First-principles data

PBEsol gives Si: the Si(001) surface with 2 P, 1 Si and 1 H added, structure c38a3d a ΔE vs. initial structure of 0.78 eV.

PBEsol predicts that HfO2: polar orthorhombic HfO2 with 2 H added, in charge state +2, structure c6a9be has a ΔE vs. initial structure of -0.39 eV.